DFT results

Within HSEsol, AlGa$_{2}$Zr$_{6}$(10$\bar{1}$0) (P$\bar{6}$2m) (13.0 Å film) is found to have a density of states within about 0.2 eV of the Fermi level of 0.992 states/eV per atom.

Within PBEsol, Ni$_{2}$CoMoSi$_{5}$(100) (I$\bar{4}$m2) (7.5 Å film) is found to have a density of states within about 0.2 eV of the Fermi level of 0.539 states/eV per atom.

Sn(0001) (P6$_{3}$/mmc) (15.1 Å film, hydrogen-capped) was studied in PBEsol+D3, where its density of states within about 0.2 eV of the Fermi level equals 0.028 states/eV per atom.

Within AM05, a film with its surfaces parallel to the (100) planes of FeRuTi$_{6}$ (about 11 Å thick ({110} on the underlying tetragonal axes), with Ni for the outermost Fe) is found to have a density of states within about 0.2 eV of the Fermi level of 1.149 states/eV per atom.

NiVSi(010) (Pnma) (3.5 Å film) was studied in PBEsol, where its density of states within about 0.2 eV of the Fermi level equals 0.920 states/eV per atom, its spin polarisation near the Fermi level equals -7.26 % and its largest spin moment on one atom equals 0.641 μB.

The (110) surface of Pd2NiAu3Sn6 (C2/m) (8.1 Å film) was studied in SOGGA, where its density of states within about 0.2 eV of the Fermi level equals 0.544 states/eV per atom.

Within PBEsol, the Nb$_2$WTiC$_4$(11$\bar{2}$0) surface (#160) (t$_{film}$ = 7.7 Å) is found to have a density of states within about 0.2 eV of the Fermi level of 0.511 states/eV per atom.

VCoS$_{3}$(100) (P2$_{1}$/m) (17.5 Å film) was studied in HSE06, where its density of states within about 0.2 eV of the Fermi level equals 0.254 states/eV per atom.

Within r²SCAN, AuFe$_{2}$Zr$_{3}$(101) (P4/mmm) (11.8 Å film) (remark: doubtful) is found to have a density of states within about 0.2 eV of the Fermi level of 0.807 states/eV per atom.

A film with its surfaces parallel to the (010) planes of Zn$_{5}$Co$_{6}$Hf (about 12 Å thick ({110} on the underlying cubic axes), with In for the outermost Zn) was studied in N12, where its density of states within about 0.2 eV of the Fermi level equals 0.972 states/eV per atom.

Within PBEsol, GaY$_{2}$Si$_{2}$ (Immm) is found to have a density of states within about 0.2 eV of the Fermi level of 0.480 states/eV per atom, a shear modulus (Hill average) of 56.25 GPa, a Young's modulus (Hill average) of 139.6 GPa, a Poisson's ratio (Hill average) of 0.241, a longitudinal speed of sound in a polycrystal of 5.691 km/s and a transverse speed of sound in a polycrystal of 3.325 km/s.

A film with its surfaces parallel to the (110) planes of La$_{2}$Sr (about 8 Å thick, with Ca for the outermost Sr) was studied in HSE06, where its density of states within about 0.2 eV of the Fermi level equals 1.117 states/eV per atom.